Q: What does AM05 give for monoclinic NaO2F2 (C2/m, no. 12)?
A: The density of states within about 0.2 eV of the Fermi level is 0.530 states/eV per atom.

Task: estimate the GGA-PBEsol result for Au5Cu4 (I4/mmm).
Answer: density of states within about 0.2 eV of the Fermi level 0.276 states/eV per atom

Q: What does r2SCAN+D3(BJ) give for trigonal ZrTi2Se6 (P-3m1, no. 164)?
A: The density of states within about 0.2 eV of the Fermi level is 0.151 states/eV per atom.

Task: estimate the HSE result for rhombohedral MoB3 (R-3m, no. 166) (+0.8% biaxial strain in the (0001) plane).
Answer: density of states within about 0.2 eV of the Fermi level 0.096 states/eV per atom, energy relative to the unstrained cell 2.213 meV/atom and mean in-plane stress, positive in tension 4.931 GPa

Q: What does HSE give for PdSi2 (I4/mcm) (on the lattice of CoSi2)?
A: The density of states within about 0.2 eV of the Fermi level is 0.174 states/eV per atom.

Task: estimate the GGA-PBEsol result for hexagonal SnGe (P63mc, no. 186) (-0.5% uniaxial strain along [0001]).
Answer: density of states within about 0.2 eV of the Fermi level 0.039 states/eV per atom, energy relative to the unstrained cell 0.249 meV/atom and uniaxial stress, positive in tension -0.539 GPa

Q: What does SOGGA give for ScZrSnC (P63mc)?
A: The density of states within about 0.2 eV of the Fermi level is 0.268 states/eV per atom.

Task: estimate the rVV10 result for trigonal ZrMoS3Te (P3m1, no. 156) (remark: doubtful: two programs disagree under rVV10).
Answer: density of states within about 0.2 eV of the Fermi level 0.508 states/eV per atom and largest spin moment on one atom 0.273 μB

Q: What does HSE give for tetragonal WPtCu (P4/nmm, no. 129) (+2% biaxial strain in the (110) plane, other dimensions held)?
A: The density of states within about 0.2 eV of the Fermi level is 0.347 states/eV per atom, the energy relative to the unstrained cell is 15.53 meV/atom and the mean in-plane stress, positive in tension is 8.226 GPa.

Q: What does optB86b-vdW give for orthorhombic PtPdGeSi (Pmn21, no. 31)?
A: The density of states within about 0.2 eV of the Fermi level is 0.265 states/eV per atom.

Task: estimate the DFT-LDA result for orthorhombic TaTiC (Pmmn, no. 59).
Answer: density of states within about 0.2 eV of the Fermi level 0.610 states/eV per atom

Task: estimate the OFR2 result for hexagonal BaCdGe (P63/mmc, no. 194).
Answer: density of states within about 0.2 eV of the Fermi level 0.157 states/eV per atom

Q: What does HSE give for orthorhombic MoP2 (Cmc21, no. 36) (+4.5% shear strain between [001] and [010])?
A: The density of states within about 0.2 eV of the Fermi level is 0.116 states/eV per atom, the energy relative to the unstrained cell is 15.86 meV/atom and the shear stress is 7.816 GPa.

Q: What does AM05 give for tetragonal YIrCoSi2 (I-4m2, no. 119) (on the lattice of CaIrCoSi2)?
A: The density of states within about 0.2 eV of the Fermi level is 0.436 states/eV per atom.

Task: estimate the HSE03 result for tetragonal CdSn3Se4 (P4/mmm, no. 123) (+1.5% shear strain between [100] and [001]).
Answer: density of states within about 0.2 eV of the Fermi level 0.058 states/eV per atom, energy relative to the unstrained cell 0.338 meV/atom and shear stress 0.272 GPa

Q: What does DFT-LDA give for orthorhombic BaZnInGa2 (Imm2, no. 44)?
A: The density of states within about 0.2 eV of the Fermi level is 0.355 states/eV per atom.